First-principles data

When cubic ScNiCuGa (space group F-43m, no. 216) is calculated with r2SCAN meta-GGA, the shear modulus is 40 GPa and the Young's modulus is 110 GPa.
We ran DFT (PBEsol) on tetragonal Y2FeRuC2 (space group P42/mcm, no. 132) and found that its shear modulus is 69 GPa and its Young's modulus is 178 GPa.
When orthorhombic BaPbO3 (space group Imma, no. 74) is calculated with r2SCAN meta-GGA, the shear modulus is 41 GPa and the Young's modulus is 109 GPa.
We ran r2SCAN meta-GGA on rhombohedral NbCrC2 (space group R-3m, no. 166) and found that its shear modulus is 204 GPa and its Young's modulus is 487 GPa.
We ran r2SCAN meta-GGA on tetragonal Li4RhH4 (space group I4/m, no. 87) and found that its shear modulus is 29 GPa and its Young's modulus is 71 GPa.
When tetragonal Pt2Al3Si (space group P4/nmm, no. 129) is calculated with r2SCAN meta-GGA, the shear modulus is 34 GPa and the Young's modulus is 94 GPa.
We ran r2SCAN meta-GGA on rhombohedral Cr3NiSi4 (space group R3, no. 146) and found that its shear modulus is 111 GPa and its Young's modulus is 269 GPa.
When AmCo2 (space group I41/amd) is calculated with r2SCAN meta-GGA, the shear modulus is 16 GPa and the Young's modulus is 44 GPa.